Calculated properties

Calculations on a (11-20)-oriented Sc3MoO6 surface in R-3 (O termination above Sc, from the bulk band edges) with HSE yield an electron affinity χ of 1.5 eV.
With r²SCAN+rVV10, we obtain for a (110)-oriented Cu2HgSiTe2Se2 surface in C2 (half a layer of Hg termination above Te, from the bulk band edges) an electron affinity χ of 4.4 eV.
Calculations on the (20-1) surface of SrZn2F6 in C2/m (ending in F over Zn, from the bulk band edges) with HSE yield an electron affinity χ of 2.5 eV.
Calculations on a (0001)-oriented WSeS surface in P-6m2 (S termination above W, from the bulk band edges) with HSE yield an electron affinity χ of 4.2 eV.
Calculations on a (111)-oriented FeAl3 surface in P42/mnm (half a layer of Al termination above Al, from the bulk band edges) with HSE yield an electron affinity χ of 3.9 eV.
With HSE, we obtain for the (100) surface of YCu7O12 in Im-3 (ending in YCu3O4 over 2 O, from the bulk band edges) an electron affinity χ of 4.6 eV.
Calculations on a (001)-oriented Sr2PtHfO6 surface in P21/c (Sr2O2 termination above 2 O, from the bulk band edges) with HSE yield an electron affinity χ of 0.6 eV.
Calculations on a (001)-oriented Zn3(BO3)2 surface in P-1 (O termination above ZnB, from the bulk band edges) with r²SCAN yield an electron affinity χ of 3.8 eV.